Calculated properties

Q: What does HSE06 give for K2In2SnO6 (space group C2/m)?
A: The ΔEf is -1.66 eV/atom.

Q: What does r²SCAN give for TlScTe3 (space group P21/c)?
A: The ΔEf is -0.80 eV/atom.

Q: What does r²SCAN give for Rb4MgMoN4 (space group I222)?
A: The ΔEf is -0.43 eV/atom.

Task: estimate the PBEsol result for Ho2ThMgAs4 (space group P4/mmm).
Answer: ΔEf -1.20 eV/atom

Task: estimate the r2SCAN+rVV10 result for NaLi3N (space group P3m1).
Answer: ΔEf -0.31 eV/atom

Task: estimate the r²SCAN result for FeZrS (space group F-43m).
Answer: ΔEf -0.51 eV/atom

Q: What does r2SCAN+rVV10 give for BaSn(BO3)2 (space group R-3)?
A: The ΔEf is -2.66 eV/atom.

Task: estimate the r²SCAN result for HfZnP2 (space group P3m1).
Answer: ΔEf -0.76 eV/atom

Task: estimate the r²SCAN result for Y2Pt (space group Pnma).
Answer: ΔEf -1.00 eV/atom

Task: estimate the r²SCAN result for Pa2Ni (space group I4/mcm).
Answer: ΔEf -0.21 eV/atom

Task: estimate the r2SCAN+D3 result for (H3O)NO3 (space group R3).
Answer: ΔEf -0.72 eV/atom

In experiments on Au2Al (phase not stated), the formation enthalpy is -25 kcal/mol (298 K).
Q: What does r²SCAN give for Au2Al (space group Pnma)?
A: The ΔEf is -0.32 eV/atom.